DFT results

Compound & Theory & Remark & Activation energy from the adsorbed reactant [eV] \\
\hline
reaction CH3N* → CH2N* + H* on Si-terminated ZrSi2(021) (axes c < a < b) & RPBE//rev-vdW-DF2 & - & 1.01 \\
decomposition of chemisorbed or physisorbed CH$_{3}$CCHCCH$_{2}$ to surface-bound CH$_{2}$CCHCCH$_{2}$ and H on Al/Ni-terminated NiAl(110) & r2SCAN+rVV10//rev-vdW-DF2 & the same calculation in rev-vdW-DF2 missed its lab check & 0.65 \\
CHCC(ads) → CHC(ads) + C(ads) on Ir(211) & rev-vdW-DF2 & this method missed its lab check & 1.08 \\
*MoOBr$_{3}$ → *MoBr$_{3}$ + *O over Mo(111) & r2SCAN+rVV10//rev-vdW-DF2 & the same calculation in rev-vdW-DF2 missed its lab check; only an estimate, as no saddle converged; further bonds break past the saddle & 0.03 \\
the reaction CH2NC* → CHNC* + H* on Rh(111) & r2SCAN+rVV10//rev-vdW-DF2 & the same calculation in rev-vdW-DF2 missed its lab check; the slab's lower magnetic state isn't used & 0.53 \\
cleavage of hydrogen from surface-bound SiH$_{2}$N(CH$_{3}$)$_{2}$, with SiHN(CH$_{3}$)$_{2}$ and H both staying adsorbed, on TaSi$_{2}$(10$\bar{1}$2) terminated by silicon & RPBE//rev-vdW-DF2 & - & 0.45 \\
surface reaction SiHI* → SiH* + I* on the Si-terminated MnP-type RhSi(011) surface (axes b < a < c) & optB88-vdW//rev-vdW-DF2 & the same calculation in rev-vdW-DF2 missed its lab check & 0.30 \\
reaction Al(CH3CH(CH2)CH3)2(Cp)* → Al(CH3CH(CH2)CH3)(Cp)* + CH3CH(CH2)CH3* on Al-terminated RuAl(100) & RPBE//rev-vdW-DF2 & the reactant is unbound in this method, so this means little & 0.69 \\